Simulation summary

PET-OMat-S (machine-learned potential) predicts that substitutional Pb on the Ga site (Pb(Ga)) in cadmium indium gallium selenide (CdInGaSe4) (space group I-4, tetragonal) (1 of 5 replaced) has a substitution energy of 1.4 eV.
PET-OMat-S (machine-learned potential) gives substitutional Lu on the Ba site (Lu(Ba)) in ordered Ba0.5Ca0.5F2 (space group R-3m, rhombohedral) (1 of 4 replaced) a substitution energy of 0.9 eV.
PET-OMat-S (machine-learned potential) gives Al substituting for Ge (site 2 of 3) in Ge3Si3N8 (space group Pm) (1 in 6) a substitution energy of -1.5 eV.
SevenNet-0 (machine-learned potential) predicts that substitutional Y on the Sr site (Y(Sr)) in SrTiO3 (STO) (space group P4/mmm, tetragonal) (1-in-6 doping, with +1% equibiaxial strain parallel to (001)) has a substitution energy of -0.4 eV.
PBE predicts that substitutional Zn on the Pt site (Zn(Pt)) in intermetallic PtNi3Al4 (space group C2/m, monoclinic) (1 of 4 replaced) (remark: doubtful: it includes the strain energy of another functional's geometry) has a substitution energy of 1.7 eV.
PET-OMAD-S (machine-learned potential) gives substitutional Si on the As site (Si(As)) in ordered NbAs0.5P0.5 (space group Imm2, orthorhombic) (1 of 9 replaced) a substitution energy of 0.6 eV.
PET-OMAD-S (machine-learned potential) predicts that substitutional Sn on the Sb site (Sn(Sb)) in a sheet of ScGe2SbSe5 (1 of 4 replaced) has a substitution energy of -0.5 eV.
MACE-MPA-0 (machine-learned potential) gives substitutional Ge on the Tl site (Ge(Tl)) in antiperovskite Y3TlC (space group Pm-3m, cubic) (1 of 8 replaced) a substitution energy of -0.3 eV.
RPBE+D3 predicts that substitutional Au on the Zn site (Au(Zn)) in kesterite copper zinc tin sulfide (1 of 4 replaced) (remark: doubtful: it includes the strain energy of another functional's geometry) has a substitution energy of 2.0 eV.
r2SCAN gives substitutional I on the Se site (I(Se)) (site 1 of 2) in Zn3S2Se (space group P3m1, trigonal) (1 of 8 replaced) a substitution energy of 2.6 eV.
MACE-MPA-0 (machine-learned potential) gives O substituting for N in BN (space group F-43m) (1 in 27) a substitution energy of -0.5 eV.
r2SCAN gives substitutional Ru on the Nb site (Ru(Nb)) in vanadium niobium sulfide (VNbS4) (space group P-6m2, hexagonal) (1 of 4 replaced) (remark: doubtful: it includes the strain energy of another functional's geometry) a substitution energy of 0.9 eV.